Task: estimate the rev-vdW-DF2//r²SCAN+rVV10 result for the reaction O-SiH2(NHtBu)* + NH2 → O-SiH(NHtBu)* + NH3 (hydrogen abstraction by a radical; following O-H* + SiH2(NHtBu)2 → O-SiH2(NHtBu)* + tBuNH2; the grafted Si is bonded to one O of the surface) on α-cristobalite SiO₂(101) at a hydroxyl coverage of 4.9 nm⁻² (one OH per silanol Si) (1.63 nm² supercell) (remark: not checked against measurements; no other adsorption site was searched).
Answer: pre-reaction adsorption energy (negative = energetically favorable) -0.47 eV